First-principles data

1. amorphous Si3N4 with 4.3 NH2 and 4.3 NH per nm², reaction Ru(C6H6)(chd) → Ru(C6H6)* + chd (Ru(C6H6)(chd) = (benzene)(1,3-cyclohexadiene)ruthenium), 1.16 nm² cell, gas at 10 Pa: transition-state theory on optB88-vdW//r²SCAN+rVV10 (remark: r2SCAN+rVV10 missed its lab check on sticking probabilities; a lower path may exist; an upper limit; from a constrained structure, not a true saddle; its edge-sharing tetrahedra may be unusually reactive; one patch of a glass that a learned potential made; the slab has a lower form; with estimated vibrations) log10 of net reaction events per site per second at 150 °C, disregarding competing reactions -18.4, log10 of net reaction events per site per second at 250 °C, disregarding competing reactions -15.1, log10 of net reaction events per site per second at 350 °C, disregarding competing reactions -12.7, log10 of net reaction events per site per second at 450 °C, disregarding competing reactions -11.1
2. a-MoO3 with 4.1 OH/nm² (Mo native oxide model), reaction O-H* + MoCl5 → O-MoCl4* + HCl at a full inhibitor layer of 3-hexyne (bound by hexyne + H* → C6H11*; 2.7 per nm²), A = 1.46 nm², P = 10 Pa: transition-state theory on HSE06-D3(BJ)//r²SCAN+rVV10 (remark: not checked against measurements; a higher saddle may lie on the way; from a constrained structure, not a true saddle; one patch of a glass that a learned potential made; the products lie above the transition state; the separated products may be too high; with estimated vibrations) log10 of net reaction events per site per second at 250 °C, disregarding competing reactions -2.0, log10 of net reaction events per site per second at 400 °C, disregarding competing reactions -1.7, log10 of net reaction events per site per second at 550 °C, disregarding competing reactions -1.4
3. a-Al2O3 with an OH site density of 7.2 sites/nm², reaction O-H* + AlMe2(OiPr) → O-AlMe2* + iPrOH (AlMe2(OiPr) = isopropoxodimethylaluminium) at a full inhibitor layer of aniline (bound by aniline + OH* → C6H6N* + H2O; 4.5 per nm²), A = 1.11 nm², P = 10 Pa: transition-state theory on rev-vdW-DF2//r²SCAN+rVV10 (remark: not checked against measurements; a higher saddle may lie on the way; one patch of a glass that a learned potential made; the slab has a lower form; with estimated vibrations) log10 of net reaction events per site per second at 150 °C, disregarding competing reactions -35.1, log10 of net reaction events per site per second at 250 °C, disregarding competing reactions -28.9, log10 of net reaction events per site per second at 350 °C, disregarding competing reactions -24.7
4. amorphous SiO2 with 4.1 OH per nm², reaction O-H* + Ru(EtCp)(dmpd) → O-Ru(EtCp)* + Hdmpd (Ru(EtCp)(dmpd) = (2,4-dimethylpentadienyl)(ethylcyclopentadienyl)ruthenium) at a full inhibitor layer of trimethoxy(propyl)silane (bound by Si(nPr)(OMe)3 + H* → SiC5H13O2* + CH4O; 2.8 per nm²), 1.45 nm² cell, gas at 10 Pa: transition-state theory on HSE06-D3(BJ)//r²SCAN+rVV10 (remark: not checked against measurements; from a constrained structure, not a true saddle; one patch of a glass that a learned potential made; the final products' energy is unknown; the slab has a lower form; with estimated vibrations) log10 of net reaction events per site per second at 150 °C, disregarding competing reactions -46.1, log10 of net reaction events per site per second at 250 °C, disregarding competing reactions -37.6, log10 of net reaction events per site per second at 350 °C, disregarding competing reactions -31.8
5. amorphous HfO2 with 6.7 OH per nm², reaction C3H9OSi* + H2O → C3H10OSi + OH* at a full inhibitor layer of hexamethyldisilazane (bound by SiMe3(NHSiMe3) + H* → SiC3H9* + SiC3H11N; 2.5 per nm²), 1.19 nm² cell, gas at 10 Pa: transition-state theory on HSE06-D3(BJ)//r²SCAN+rVV10 (remark: r2SCAN+rVV10 missed its lab check on layers' densities and losses; one patch of a glass that a learned potential made) log10 of net reaction events per site per second at 150 °C, disregarding competing reactions -1.7, log10 of net reaction events per site per second at 250 °C, disregarding competing reactions -1.3, log10 of net reaction events per site per second at 350 °C, disregarding competing reactions -1.0, log10 of net reaction events per site per second at 450 °C, disregarding competing reactions -0.8
6. a-TiO2 with an OH site density of 4.1 sites/nm², reaction O-H* + Ru(C6H6)(chd) → O-Ru(C6H6)(chd·H)* (Ru(C6H6)(chd) = (benzene)(1,3-cyclohexadiene)ruthenium), A = 1.46 nm², P = 10 Pa: transition-state theory on r²SCAN+rVV10 (remark: this method missed its lab check on sticking probabilities; a lower path may exist; one patch of a glass that a learned potential made; the product can fall back, so it assumes a further step that takes 1 s) log10 of net reaction events per site per second at 150 °C, disregarding competing reactions 0.4, log10 of net reaction events per site per second at 250 °C, disregarding competing reactions -2.7, log10 of net reaction events per site per second at 350 °C, disregarding competing reactions -4.8, log10 of net reaction events per site per second at 450 °C, disregarding competing reactions -6.2
7. a-Ta2O5 with an OH site density of 4.7 sites/nm², reaction O-[C4H12NSi]* + HfCl4 → O-HfCl3* + [C4H12NSi]Cl at a full inhibitor layer of bis(dimethylamino)dimethylsilane (bound by SiMe2(NMe2)2 + H* → SiC4H12N* + C2H7N; 3.1 per nm²), A = 1.27 nm², P = 10 Pa: transition-state theory on r²SCAN+rVV10 (remark: not checked against measurements; one patch of a glass that a learned potential made; the slab has a lower form; with estimated vibrations) log10 of net reaction events per site per second at 150 °C, disregarding competing reactions -16.3, log10 of net reaction events per site per second at 250 °C, disregarding competing reactions -13.6, log10 of net reaction events per site per second at 350 °C, disregarding competing reactions -11.7
8. bare TiN(100) slab, reaction [C4H9S]* + WCl5 → Cl* + [C4H9S]WCl4 at a full inhibitor layer of butanethiol (bound by BuSH → C4H9S* + ½ H2; 5.6 per nm²), less one molecule per cell,, A = 1.78 nm², P = 10 Pa: transition-state theory on r²SCAN+rVV10 (remark: not checked against measurements; from a constrained structure, not a true saddle; in the adsorbed product the ligand only bridges to the surface; its electronic state is in doubt; other bonds change too; the reference layer relaxed to a lower form; the top may be a constrained point on the way into the layer; with estimated vibrations) log10 of net reaction events per site per second at 250 °C, disregarding competing reactions -2.5, log10 of net reaction events per site per second at 400 °C, disregarding competing reactions -2.2, log10 of net reaction events per site per second at 550 °C, disregarding competing reactions -2.0
9. bare W(110) surface, reaction [C3H9O3Si]* + Hf(NMe2)4 → NMe2* + [C3H9O3Si]Hf(NMe2)3* (Hf(NMe2)4 = tetrakis(dimethylamido)hafnium) at a full inhibitor layer of trimethoxy(phenyl)silane (bound by SiPh(OMe)3 → SiC9H13O3* + ½ H2; 1.3 per nm²), A = 1.48 nm², P = 10 Pa: transition-state theory on r²SCAN+rVV10 (remark: not checked against measurements; from a constrained structure, not a true saddle; the product can fall back, so it assumes a further step that takes 1 s; with estimated vibrations) log10 of net reaction events per site per second at 150 °C, disregarding competing reactions -6.9, log10 of net reaction events per site per second at 250 °C, disregarding competing reactions -6.9, log10 of net reaction events per site per second at 350 °C, disregarding competing reactions -7.6
10. hydroxylated m-ZrO2(-111) surface (4.5 bridging OH/nm²), reaction [C2H5O]* + Ru(EtCp)2 → EtCp* + [C2H5O]Ru(EtCp) (Ru(EtCp)2 = bis(ethylcyclopentadienyl)ruthenium) at a full inhibitor layer of ethanol (bound by EtOH + OH* → C2H5O* + H2O; 4.5 per nm²), less one molecule per cell,, A = 1.33 nm², P = 10 Pa: transition-state theory on r²SCAN+rVV10 (remark: not checked against measurements; a higher saddle may lie on the way; from a constrained structure, not a true saddle; the constraint may raise the top; the separated products may be too high; with estimated vibrations) log10 of net reaction events per site per second at 150 °C, disregarding competing reactions -38.0, log10 of net reaction events per site per second at 250 °C, disregarding competing reactions -31.1, log10 of net reaction events per site per second at 350 °C, disregarding competing reactions -26.4
11. bare Ru(0001), reaction Hf(NMe2)4 → C8H23HfN4* + H* (by C-H scission; Hf(NMe2)4 = tetrakis(dimethylamido)hafnium) at a full inhibitor layer of 3-hexyne (bound by hexyne → C6H9* + ½ H2; 3.2 per nm²), less one molecule per cell,, 1.57 nm² cell, gas at 10 Pa: transition-state theory on optB88-vdW//r²SCAN+rVV10 (remark: not checked against measurements; assumes that the H is carried off; with estimated vibrations) log10 of net reaction events per site per second at 150 °C, disregarding competing reactions -8.3, log10 of net reaction events per site per second at 250 °C, disregarding competing reactions -8.0, log10 of net reaction events per site per second at 350 °C, disregarding competing reactions -7.8
12. bare Mo(110), reaction NMe3 → C3H8N* + H* (by C-H scission; NMe3 = trimethylamine), 1.12 nm² cell, gas at 10 Pa: transition-state theory on rev-vdW-DF2//r²SCAN+rVV10 (remark: this method missed its lab check on sticking probabilities; assumes that the H is carried off) log10 of net reaction events per site per second at 150 °C, disregarding competing reactions 4.5, log10 of net reaction events per site per second at 250 °C, disregarding competing reactions 4.5, log10 of net reaction events per site per second at 350 °C, disregarding competing reactions 4.4, log10 of net reaction events per site per second at 450 °C, disregarding competing reactions 4.2
13. clean silicon (100) surface with p(2×2) ordering of buckled dimers, reaction SiCl4 → SiCl3* + Cl*, A = 1.18 nm², P = 10 Pa: transition-state theory on r²SCAN+rVV10 (remark: this method missed its lab check on sticking probabilities; a by-product's leaving isn't counted; a lower path may exist; the path was followed in a higher electronic state; with estimated vibrations) log10 of net reaction events per site per second at 150 °C, disregarding competing reactions 0.3, log10 of net reaction events per site per second at 250 °C, disregarding competing reactions 0.4, log10 of net reaction events per site per second at 350 °C, disregarding competing reactions 0.5, log10 of net reaction events per site per second at 450 °C, disregarding competing reactions 0.7
14. bare Cu(111) surface, reaction [C6H13S]* + Ru(EtCp)2 → EtCp* + [C6H13S]Ru(EtCp) (Ru(EtCp)2 = bis(ethylcyclopentadienyl)ruthenium) at a full inhibitor layer of hexanethiol (bound by HexSH → C6H13S* + ½ H2; 6.1 per nm²), less one molecule per cell,, A = 1.48 nm², P = 10 Pa: transition-state theory on rev-vdW-DF2//r²SCAN+rVV10 (remark: not checked against measurements; a lower path may exist; an inhibitor lifts off the surface, over an unknown barrier; from a constrained structure, not a true saddle; the final products' energy is unknown; with estimated vibrations) log10 of net reaction events per site per second at 150 °C, disregarding competing reactions -69.3, log10 of net reaction events per site per second at 250 °C, disregarding competing reactions -56.2, log10 of net reaction events per site per second at 350 °C, disregarding competing reactions -47.2